cubic Ba2ScGeO6 (space group Fm-3m) by HSE06 -> largest absolute integrated magnetization in any O atomic sphere 0.17 Bohr magnetons